Computed values

Within r²SCAN, triclinic In17Al6O33(BO3) (#1) is found to have a density of 6.38 g/cm³, an energy above competing phases of 86 meV/atom and a cohesive energy of 5.00 eV/atom. Within r²SCAN, Ca2YNbO6 (P21/c) is found to have a density of 4.55 g/cm³, an energy above competing phases of 10 meV/atom and a cohesive energy of 6.56 eV/atom. Within r²SCAN, Ta16GeC8As7 (P-6m2) is found to have a density of 13.13 g/cm³, an energy above competing phases of 4 meV/atom, a cohesive energy of 7.28 eV/atom and a states at Fermi level of 0.29 per eV per atom. orthorhombic Rb2SnP2 (#72) was studied in r²SCAN, where its density equals 3.41 g/cm³, its energy above competing phases equals 8 meV/atom and its cohesive energy equals 2.79 eV/atom. triclinic (NO2)8Au(AsF6)7F6 (#2) was studied in r2SCAN+rVV10, where its density equals 3.44 g/cm³, its energy above competing phases equals 0 meV/atom and its cohesive energy equals 3.49 eV/atom. Within r²SCAN, tetragonal NiCu8 (#139) is found to have a density of 9.26 g/cm³, an energy above competing phases of 7 meV/atom, a cohesive energy of 3.97 eV/atom and a states at Fermi level of 0.31 per eV per atom. trigonal ScAgPo2 (#156) was studied in r2SCAN+rVV10, where its density equals 7.55 g/cm³, its energy above competing phases equals 103 meV/atom and its cohesive energy equals 3.66 eV/atom. triclinic Ag8Hg8CoSb7Se16 (#1) was studied in r2SCAN+rVV10, where its density equals 7.76 g/cm³, its energy above competing phases equals 74 meV/atom, its cohesive energy equals 2.61 eV/atom and its states at Fermi level equals 0.20 per eV per atom. Within r²SCAN, cubic Mo24GaSi7 (#204) is found to have a density of 9.11 g/cm³, an energy above competing phases of -2 meV/atom, a cohesive energy of 5.65 eV/atom and a states at Fermi level of 0.45 per eV per atom. Within r²SCAN, orthorhombic NiPd2Te2 (#72) is found to have a density of 9.37 g/cm³, an energy above competing phases of 21 meV/atom, a cohesive energy of 3.78 eV/atom and a states at Fermi level of 0.52 per eV per atom. Within r²SCAN, tetragonal YNiCuSi2 (#119) is found to have a density of 5.86 g/cm³, an energy above competing phases of 6 meV/atom, a cohesive energy of 5.15 eV/atom and a states at Fermi level of 0.36 per eV per atom. chalcopyrite LiInSe2 was studied in r2SCAN+rVV10, where its density equals 4.48 g/cm³, its energy above competing phases equals -57 meV/atom and its cohesive energy equals 3.44 eV/atom. In experiments on LiInSe2 (orthorhombic, Pna21), the density is 4.47 g/cm³.